Simulation summary

Rb<sub>3</sub>K<sub>5</sub>Nb<sub>8</sub>N<sub>16</sub> (No. 2), share: 20
functional: PBE0 with 20% exact exchange
PBE0 bandgap (20% HF exchange): 3.46 eV